Compound  Method  Remark  Result
the reaction CH2C(CH)O* + O* → CH2C(C)O* + OH* on Ru(0001)  harmonic transition-state theory on optB88-vdW//rev-vdW-DF2  the same calculation in rev-vdW-DF2 missed its lab check on barriers  log10 of the forward rate coefficient in s⁻¹ per surface site at 200 °C, for unit coverages of the reactants -2.3; log10 of the forward rate coefficient in s⁻¹ per surface site at 300 °C, for unit coverages of the reactants 0.4; log10 of the forward rate coefficient in s⁻¹ per surface site at 400 °C, for unit coverages of the reactants 2.4; log10 k_b (s⁻¹ per site, unit coverages) at 300 °C 4.2
CH3C(O)CHCCH(ads) → CH3CCHCCH(ads) + O(ads) on the Mo(321) surface  harmonic transition-state theory on RPBE//rev-vdW-DF2  -  log10 of the forward rate coefficient in s⁻¹ at 200 °C 2.6; log10 of the forward rate coefficient in s⁻¹ at 300 °C 4.3; log10 of the forward rate coefficient in s⁻¹ at 400 °C 5.6; log10 k_b (s⁻¹ per site, unit coverages) at 300 °C -6.1